- MnCl4 (C2/c, #15), neutral Mn-site vacancy, 30-site supercell: vdW-DF-C09 net spin magnetic moment per cell 15 μB, largest local spin magnetic moment μ_spin 2.711 μB